formula  space group  theory  volume [Å^3/atom]
tetragonal Rh$_2$PdIn$_3$  P4/mmm, #123  DFT-r2SCAN  16.8
monoclinic Na$_3$Bi$_2$NpS$_6$  C2/m, #12  DFT-r2SCAN  24.0
monoclinic Sc$_2$CoSb  P2$_1$/m, #11  DFT-r2SCAN  19.9
Sr5C4S  Cm  r2SCAN+rVV10  27.7
orthorhombic ZrNiZn$_2$  Pmmn, #59  DFT-r2SCAN  15.2
orthorhombic Zr$_5$Co$_2$Au$_2$  Cmce, #64  DFT-r2SCAN  19.1
triclinic C$_{13}$H$_{11}$ClO$_4$  P-1, #2  r2SCAN+rVV10  9.7
tetragonal La$_2$YbSi$_2$  P4/mbm, #127  DFT-r2SCAN  27.2